Calculated properties

Q: What does DFT-LDA give for Zn2Si [Fm-3m]?
A: The formation energy is 0.12 eV per atom.

Task: estimate the HSE06 hybrid DFT result for LiBaAs [P63/mmc] (remark: doubtful: it includes the strain energy of another functional's geometry).
Answer: formation energy -1.14 eV per atom

Task: estimate the MACE-MPA-0 (machine-learned potential) result for AgCaAsS4 [I-4].
Answer: formation energy -0.55 eV per atom

Q: What does HSE06 hybrid DFT give for InScCu2O2Te2 [P4mm]?
A: The formation energy is -1.24 eV per atom.

Q: What does r2SCAN meta-GGA give for Sc2InAl3N6 [Pm]?
A: The formation energy is -1.31 eV per atom.

Task: estimate the MACE-MPA-0 (machine-learned potential) result for ZrSH2 [R3m].
Answer: formation energy -0.91 eV per atom

Task: estimate the TM result for Ge4SnSe3Te2 [R3m] (remark: doubtful: it includes the strain energy of another functional's geometry).
Answer: formation energy -0.18 eV per atom

Task: estimate the MACE-MPA-0 (machine-learned potential) result for Mg7Se6Te [R3m].
Answer: formation energy -1.20 eV per atom